Q: What does r²SCAN+SOC give for LiCaSn in P6̄m2, hexagonal?
A: The near-Fermi-level density of states (DOS, window half-width ≈ 0.2 eV) is 0.361 states/eV per atom.

Task: estimate the MACE-MPA-0 (machine-learned potential) result for ordered W₀.₃₇₅Mo₀.₆₂₅N in P6̄m2, hexagonal.
Answer: E_f -0.35 eV atom⁻¹

Task: estimate the PBE result for Hf₂MoN₃ in P3̄m1, trigonal (at the lattice parameters of Hf₂ZrN₃).
Answer: near-Fermi-level density of states (DOS, window half-width ≈ 0.2 eV) 0.479 states/eV per atom

Task: estimate the LDA result for Rb₃As₅O₉ in P31m, trigonal.
Answer: direction-averaged hole mass mh (harmonic mean) 1.823 m_e

Q: What does PET-OMAD-S (machine-learned potential) give for ordered TiSi₀.₅Ge₀.₅ in P2/m, monoclinic (+1.5% (001) biaxial strain)?
A: The strain energy is 4.594 meV atom⁻¹ and the mean biaxial stress (tension positive) is 3.239 GPa.

Task: estimate the PET-OMat-S (machine-learned potential) result for Sn₃CGe₂ in I4̄m2, tetragonal.
Answer: B0 58 GPa

Q: What does HSE06 give for ordered Sn₀.₅Ge₀.₅Se in R3̄m, rhombohedral (-1.2% (0001) biaxial strain)?
A: The calculated VBM–CBM gap is 0.00 eV.

Task: estimate the PBEsol result for a sheet of Hf3S5Se.
Answer: in-plane ⟨Y2D⟩ 78.36 N/m